| Compound | Symmetry | System | Theory | Remark | Resistivity times mean free path, ρλ (along c) [10⁻¹⁶ Ω m²] |
|---|---|---|---|---|---|
| Hf2ZrCuN | P4/mmm | in the Hf2ZrAgN lattice | DFT-r2SCAN | - | 14.74 |
| VP | P-6m2 | - | DFT-PBEsol | - | 18.91 |
| BaScSi | P4/nmm | - | DFT-PBEsol | - | 19.75 |
| Y3Mg2In | P4/mmm | on the lattice of Y3Ag2In | DFT-PBEsol | - | 14.39 |
| ScZn2 | P-3m1 | - | DFT-r2SCAN | - | 9.988 |
| Y2ZnAl3 | P3m1 | - | DFT-r2SCAN | - | 29.60 |
| ZrAg2 | I4/mmm | in the YAg2 lattice | DFT-PBEsol | doubtful | 84.68 |
| Mo2Si | P4/nmm | - | DFT-r2SCAN | - | 26.77 |